First-principles data

La–Y co-doped polar o-phase Hf0.5Zr0.5O2 (Pca2_1) with La on 6.25% and Y on 6.25% of cation sites, compensated by vacancies on 3.12% of O sites, cell and ions relaxed to zero stress, single Hf14Zr14La2Y2O62 SQS cell by PBEsol (remark: not checked against measurements) => K_VRH 199 GPa, isotropic aggregate shear modulus, (G_V + G_R)/2 86 GPa
polar o-HfO2 co-doped on the cation sublattice with Y (12.5%) and W (6.25%), cell and ions relaxed to zero stress, single Hf26Y4W2O64 SQS cell by LDA (remark: not checked against measurements) => K_VRH 212 GPa, isotropic aggregate shear modulus, (G_V + G_R)/2 107 GPa
polar orthorhombic (Pca21) HfO2 with Al on 3.12% of the cation sites and H on 1.56% of the anion sites, stress-free, one quasi-random Hf31AlO63H cell by LDA (remark: not checked against measurements) => K_VRH 231 GPa, isotropic aggregate shear modulus, (G_V + G_R)/2 117 GPa
polar orthorhombic (Pca21) Hf0.25Zr0.75O2 with Al on 6.25% of the cation sites and compensating vacancies on 1.56% of the O sites, stress-free, one quasi-random Zr23Hf7Al2O63 cell by PBEsol (remark: not checked against measurements) => K_VRH 190 GPa, isotropic aggregate shear modulus, (G_V + G_R)/2 81 GPa